ordered In₀.₁₂₅Ga₀.₆₂₅Al₀.₂₅N in P3m1, trigonal, neutral Cu interstitial defect, 48 atoms per supercell by r2SCAN => largest displacement of a host atom 0.202 Å
AgGaS2 in Pmn21, (010) surface, 15.8 Å film by HSE06 => surface energy 0.24 J/m^2
V15W in Cmmm by PET-MAD-S 1.6 (machine-learned potential) => heat of formation -0.01 eV atom⁻¹
AuPtCaSr(110) surface in F4̄3m, cubic, 7.6 Å thin film by LDA => WF 3.10 eV
CaZnP in C2/m, (001) surface, 12.5 Å film by rSCAN => VBM depth below vacuum 3.10 eV
Ga₅CuTe₈ in P4̄2m, tetragonal, neutral vacancy on the Ga sublattice (site 2 of 2), pure-element reservoirs, 28-atom supercell by N12 (remark: doubtful: it includes the strain energy of another functional's geometry) => formation energy E_f 2.11 eV
SnPd₂Sr₅ in Fmmm, orthorhombic, neutral Sn self-interstitial, 32 atoms per supercell by r2SCAN => largest displacement of a host atom 2.755 Å
MgCd4Se2Te3 in Cm, (010) surface, 6.7 Å film by HISS (remark: doubtful: it includes the strain energy of another functional's geometry) => surface energy 0.34 J/m^2
SbTe in P-3m1 by HSE06 => computed electronic gap between occupied and empty levels 0.052 eV
Pb₇S₂Se₅ in C2/m, monoclinic, P on the S site, 1 out of 6 by HSE06 (remark: doubtful: it includes the strain energy of another functional's geometry) => substitutional energy 1.99 eV
MoLa₂LiO₆ in P2₁/c, monoclinic, neutral vacancy on the La sublattice, 40 atoms per supercell by PBEsol => M_tot per cell 0.982 μB, largest atomic spin magnetic moment 0.300 μB
Mo₄Ta₃, (001) surface slab, ~11 Å slab cut parallel to {100} of the cubic parent structure, with W occupying the outermost Mo sites by MS-PBEl => computed E_gap 0.00 eV